Calculated properties

Formula	Symmetry	Case	lab value	Functional	Remark	Result
CsKCd2As2	P-3m1	-	-	PET-OMat-S+D3(BJ) (machine-learned potential)	-	stiffness matrix element C44 13.05 GPa; Poisson's ratio ν_H in the Hill approximation 0.232; polycrystalline P-wave velocity 3.254 km s⁻¹; aggregate shear-wave velocity V_S 1.922 km s⁻¹; Debye temperature derived from elastic moduli 199.7 K
Ta2CuAl3	R-3m	-	-	MACE-MPA-0 (machine-learned potential)	-	volume per atom 15.0 Å³/atom
Cd6TeS5	P1	-	-	r2SCAN	-	volume per atom 23.9 Å³/atom
Ti7GaN2	Fm-3m	-	-	PBEsol+DMFT	-	calculated E_g 0.00 eV
TaNi6Cu	P-6m2	-	-	WC	-	calculated E_g 0.00 eV
CsCl-type CsI	Pm-3m	at 0.5 GPa	CsI (Pm-3m) at ambient pressure: refractive index = 1.79 (single crystal, at 565 nm, Tl-activated)	HSE06+BSE	-	BSE refractive index at 589 nm 2.030
GaBP2	P-4m2	at 8 GPa	-	LC-ωPBE	-	calculated E_g 5.36 eV
Sc4As3S	Cmmm	-2% biaxial strain parallel to (001)	-	HISS	-	electronic DOS in a window of about ±0.2 eV centered on the Fermi energy 0.191 states/eV per atom; energy relative to the unstrained structure 10.87 meV/atom; average in-plane stress (tensile positive) -4.576 GPa
BaGa	R-3m	-	-	PBEsol	-	volume per atom 37.4 Å³/atom
CoPt3Si8	Cmmm	-	-	HSE06	-	calculated E_g 0.00 eV
Cs2MoF5	P4/mmm	-	-	r2SCAN	not the ground state	ΔE_f -2.87 eV per atom
SrAg3Ga	I4mm	-	-	MS1	-	ΔE_f -0.28 eV per atom
W3Mo5	Im-3m	-	-	r2SCAN	-	Poisson's ratio ν_H in the Hill approximation 0.288; polycrystalline P-wave velocity 5.982 km s⁻¹; aggregate shear-wave velocity V_S 3.265 km s⁻¹; Debye temperature derived from elastic moduli 431.9 K
YRhSi	P4/nmm	-	-	PBEsol+U	-	electronic DOS in a window of about ±0.2 eV centered on the Fermi energy 0.644 states/eV per atom
Ti2WIn	P4/mmm	-	-	HISS	-	wavenumber of the lowest-lying optical phonon at the Brillouin zone centre (negative if imaginary) 122.6 cm-1
LaSeO3F	P-1	-3% [001] uniaxial strain	-	mBEEF	-	volume per atom 18.8 Å³/atom